{"compound": "SnBiSe3", "space_group": "P21/m", "system": "(010) surface plane, 6.0 Å slab", "method": "MS1", "work function [eV]": 4.9}
{"compound": "CaPtSi", "space_group": "Pnma", "system": "(010) surface plane, 8.7 Å slab", "method": "HSE12", "work function [eV]": 3.5}
{"compound": "ScCu5Ga7", "space_group": "C2", "method": "GGA-PBEsol", "density of states within about 0.4 eV of the Fermi level [states/eV per atom]": 0.268}
{"compound": "CdZnTe2", "space_group": "P1", "method": "HSE", "computed widest gap near the Fermi level [eV]": 1.802, "computed gap between filled and empty levels [eV]": 1.802}